{"compound": "orthorhombic Ba2TiSnO6", "space_group": "Amm2, orthorhombic", "system": "+0.8% uniaxial strain along [100]", "method": "GGA-PBEsol", "wavenumber of the lowest-lying optical phonon at the Brillouin zone centre (negative if imaginary) [cm-1]": 94.54, "average electronic part of the relative permittivity": 5.144, "long-wavelength index of refraction (isotropic average)": 2.268}
{"compound": "trigonal Se", "space_group": "P3221", "method": "PET-OMat-S (machine-learned potential)", "wavenumber of the lowest-lying optical phonon at the Brillouin zone centre (negative if imaginary) [cm-1]": 83.24}
{"compound": "high cristobalite (SiO2)", "system": "-1% biaxial strain in the (111) plane", "method": "Tersoff (force field)", "wavenumber of the lowest-lying optical phonon at the Brillouin zone centre (negative if imaginary) [cm-1]": -277.9}
{"compound": "wurtzite MgTe", "system": "-1% biaxial strain in the (11-20) plane", "method": "GGA-PBEsol", "wavenumber of the lowest-lying optical phonon at the Brillouin zone centre (negative if imaginary) [cm-1]": 34.93, "average electronic part of the relative permittivity": 5.583}
{"compound": "α-KHF2", "space_group": "I4/mcm, tetragonal", "system": "-0.75% uniaxial strain along [110]", "method": "GGA-PBEsol", "wavenumber of the lowest-lying optical phonon at the Brillouin zone centre (negative if imaginary) [cm-1]": 100.9, "average electronic part of the relative permittivity": 1.942, "long-wavelength index of refraction (isotropic average)": 1.393, "experiment": "unstrained KHF2 (I4/mcm): refractive index 1.352 (at 589 nm, middle principal value)"}
{"compound": "rhombohedral K3SI", "space_group": "R3, rhombohedral", "method": "GGA-PBE", "wavenumber of the lowest-lying optical phonon at the Brillouin zone centre (negative if imaginary) [cm-1]": 27.42, "average electronic part of the relative permittivity": 2.853, "long-wavelength index of refraction (isotropic average)": 1.689}
{"compound": "trigonal CuCdScO3", "space_group": "P3m1, trigonal", "method": "MACE-MPA-0 (machine-learned potential)", "wavenumber of the lowest-lying optical phonon at the Brillouin zone centre (negative if imaginary) [cm-1]": 42.11}
{"compound": "HfSeO", "system": "sheet, +1% biaxial strain in its plane", "method": "GGA-PBE", "wavenumber of the lowest-lying optical phonon at the Brillouin zone centre (negative if imaginary) [cm-1]": 122.6}
{"compound": "Ba2AgAuBi2", "space_group": "P-6m2", "system": "-1% uniaxial strain along [0001]", "method": "LDA", "wavenumber of the lowest-lying optical phonon at the Brillouin zone centre (negative if imaginary) [cm-1]": 13.34}
{"compound": "hexagonal GaAs", "space_group": "P6_3/mmc, hexagonal", "method": "GFN1-xTB (tight binding)", "wavenumber of the lowest-lying optical phonon at the Brillouin zone centre (negative if imaginary) [cm-1]": 75.39}
{"compound": "orthorhombic SrHgPBr", "space_group": "Pmm2, orthorhombic", "method": "PBE+D3(BJ)", "wavenumber of the lowest-lying optical phonon at the Brillouin zone centre (negative if imaginary) [cm-1]": 40.91}
{"compound": "cubic Ba2ZrNbO6", "space_group": "Fm-3m, cubic", "method": "MACE-MPA-0 (machine-learned potential)", "wavenumber of the lowest-lying optical phonon at the Brillouin zone centre (negative if imaginary) [cm-1]": 92.85}
{"compound": "trigonal BeZnO2", "space_group": "P3m1, trigonal", "system": "-1% uniaxial strain along [1-100]", "method": "GGA-PBE", "wavenumber of the lowest-lying optical phonon at the Brillouin zone centre (negative if imaginary) [cm-1]": 176.6, "average electronic part of the relative permittivity": 3.856}
{"compound": "Rb2Cd2Cl3I3", "space_group": "P-4m2", "method": "PET-OMat-S (machine-learned potential)", "wavenumber of the lowest-lying optical phonon at the Brillouin zone centre (negative if imaginary) [cm-1]": -60.51}
{"compound": "orthorhombic HfZr2SiO8", "space_group": "C222, orthorhombic", "method": "MACE-MPA-0 (machine-learned potential)", "wavenumber of the lowest-lying optical phonon at the Brillouin zone centre (negative if imaginary) [cm-1]": 88.30}
{"compound": "trigonal Li3Ag3SbAs", "space_group": "P3m1, trigonal", "method": "MACE-MPA-0 (machine-learned potential)", "wavenumber of the lowest-lying optical phonon at the Brillouin zone centre (negative if imaginary) [cm-1]": 31.61}
{"compound": "rhombohedral Ag2FBr", "space_group": "R-3m, rhombohedral", "method": "PET-MAD-S 1.6 (machine-learned potential)", "wavenumber of the lowest-lying optical phonon at the Brillouin zone centre (negative if imaginary) [cm-1]": 63.11}
{"compound": "hexagonal Ni", "space_group": "P6_3/mmc, hexagonal", "method": "EAM (force field)", "wavenumber of the lowest-lying optical phonon at the Brillouin zone centre (negative if imaginary) [cm-1]": 95.93}
{"compound": "cubic K3Sb", "space_group": "Fm-3m, cubic", "system": "on the lattice of K3Bi", "method": "optB88-vdW", "wavenumber of the lowest-lying optical phonon at the Brillouin zone centre (negative if imaginary) [cm-1]": 58.49}
{"compound": "trigonal GaAl2P3", "space_group": "P3m1, trigonal", "method": "GGA-PBEsol", "wavenumber of the lowest-lying optical phonon at the Brillouin zone centre (negative if imaginary) [cm-1]": 78.73, "average electronic part of the relative permittivity": 9.061, "long-wavelength index of refraction (isotropic average)": 3.010, "signed birefringence (n_ε − n_ω)": -0.014}
{"compound": "tetragonal NbP", "space_group": "I4_1md, tetragonal", "system": "-3% biaxial strain in the (100) plane", "method": "GGA-PBE", "wavenumber of the lowest-lying optical phonon at the Brillouin zone centre (negative if imaginary) [cm-1]": 185.0}
{"compound": "hcp Tb", "space_group": "P63/mmc", "method": "SevenNet-0 (machine-learned potential)", "wavenumber of the lowest-lying optical phonon at the Brillouin zone centre (negative if imaginary) [cm-1]": 41.65}
{"compound": "trigonal HgZnSe2", "space_group": "P3m1, trigonal", "method": "GGA-PBEsol", "wavenumber of the lowest-lying optical phonon at the Brillouin zone centre (negative if imaginary) [cm-1]": 29.97}
{"compound": "trigonal InGaSb2", "space_group": "P3m1, trigonal", "method": "GGA-PBEsol", "wavenumber of the lowest-lying optical phonon at the Brillouin zone centre (negative if imaginary) [cm-1]": 30.04}
{"compound": "trigonal Al2PSb", "space_group": "P3m1, trigonal", "system": "-3% uniaxial strain along [11-20]", "method": "CHGNet 0.3.0 (machine-learned potential)", "wavenumber of the lowest-lying optical phonon at the Brillouin zone centre (negative if imaginary) [cm-1]": 47.59}
{"compound": "rhombohedral GeSi3", "space_group": "R3m, rhombohedral", "method": "optB86b-vdW", "wavenumber of the lowest-lying optical phonon at the Brillouin zone centre (negative if imaginary) [cm-1]": 91.99}
{"compound": "SnI2", "system": "nanosheet", "method": "GGA-PBEsol", "wavenumber of the lowest-lying optical phonon at the Brillouin zone centre (negative if imaginary) [cm-1]": 69.47}
{"compound": "PtNi2Sn", "space_group": "Fm-3m", "method": "SevenNet-l3i5 (machine-learned potential)", "wavenumber of the lowest-lying optical phonon at the Brillouin zone centre (negative if imaginary) [cm-1]": 108.3}
{"compound": "cubic Ni3Si", "space_group": "Pm-3m, cubic", "method": "PET-OMat-S (machine-learned potential)", "wavenumber of the lowest-lying optical phonon at the Brillouin zone centre (negative if imaginary) [cm-1]": 190.8}
{"compound": "orthorhombic Nb2O5", "space_group": "Pmmn, orthorhombic", "method": "GGA-PBEsol", "wavenumber of the lowest-lying optical phonon at the Brillouin zone centre (negative if imaginary) [cm-1]": 37.67, "average electronic part of the relative permittivity": 5.331, "long-wavelength index of refraction (isotropic average)": 2.309, "experiment": "Nb2O5 (B, C2/c): refractive index 2.64 (at 632.8 nm)"}
{"compound": "NiAs-type MoN", "space_group": "P63/mmc", "system": "-4.5% uniaxial strain along [1-100]", "method": "PET-OMAD-S (machine-learned potential)", "wavenumber of the lowest-lying optical phonon at the Brillouin zone centre (negative if imaginary) [cm-1]": 171.4}
{"compound": "tetragonal PbSrHf2O6", "space_group": "P4mm, tetragonal", "system": "on the lattice of PbSrTi2O6", "method": "GGA-PBE", "wavenumber of the lowest-lying optical phonon at the Brillouin zone centre (negative if imaginary) [cm-1]": -60.38}